1. NaAgI₆ (P1̄), (001) biaxial strain, ε = +0.75%: PBEsol hole conductivity effective mass (directional harmonic mean) 0.251 m₀, strain-induced change in total energy 0.167 meV per atom, mean in-plane stress (negative in compression) 0.097 GPa